1. Pt5Ni2O12 [#10]: r²SCAN+U bulk modulus B0 89 GPa